Calculated properties

cubic Ce3Pt3Sb4 (I-43d) was studied in Boltzmann equation in r2SCAN+rVV10, where its share of the lattice thermal conductivity that is tunnelling between modes at 300 K by the Boltzmann equation in r2SCAN equals 6.99 %, its ratio of the best direction's lattice thermal conductivity to the worst's at 300 K by the Boltzmann equation in r2SCAN equals 1.00, its lattice thermal conductivity in its worst direction at 300 K by the Boltzmann equation in r2SCAN equals 2.51 W/(m K), its mean width of the phonons, as a share of their frequency, at 300 K by the Boltzmann equation in r2SCAN equals 1.07 % and its mean lattice thermal conductivity at 300 K by the Boltzmann equation in r2SCAN equals 2.51 W/(m K).

Within PBEsol, a (20-1)-oriented surface of monoclinic HfMoO4 (C2/m) is found to have a surface energy of 0.9 J/m2.

tetragonal Gd2Mo2O7 (I4_1/a) was studied in Meep, on r2SCAN+U with the gap of HSE06, where its wire-grid extinction ratio at 365 nm equals 0.9 dB and its wire-grid transmittance at 365 nm equals 94 %.

Within phonons at Γ and the response to a field (r2SCAN), orthorhombic CdZn4Se4S (Imm2) is found to have a static permittivity, as AMSET was given it of 9.5 and a polar phonon's effective energy of 31 meV.